Computed values

r2SCAN+rVV10 run on amorphous SiO2 with 4.1 OH/nm², reaction O-[C2H6ClSi]* + MoO2Cl2 → O-MoOCl2(O[C2H6ClSi])* at a full inhibitor layer of dichlorodimethylsilane (bound by SiMe2Cl2 + H* → SiC2H6Cl* + HCl; 2.8 per nm²), slab cell with a surface area of 1.45 nm² (remark: one patch of a glass that a learned potential made; the slab has a lower form) finished: Bader charge of the reacting Si atom at the transition state = 3.04 e, Bader charge of the reacting Mo atom at the transition state = 2.53 e
r2SCAN+rVV10 run on a-Si3N4 slab terminated by NH2 (4.3 nm⁻²) and NH (4.3 nm⁻²), reaction Mo(CO)6 → MoC6O6(NH2)* (in which the surface's Si-N bond parts, with what it took from the surface in brackets) at a full inhibitor layer of acetic acid (bound by AcOH + NH2* → C2H3O2* + NH3; 4.3 per nm²), slab cell with a surface area of 1.16 nm² (remark: one patch of a glass that a learned potential made; the slab has a lower form) finished: Bader charge of the reacting Si atom at the transition state = 3.18 e, Bader charge of the reacting N atom at the transition state = -1.64 e, Bader charge of the reacting C atom at the transition state = 0.93 e, Bader charge of the reacting O atom at the transition state = -1.29 e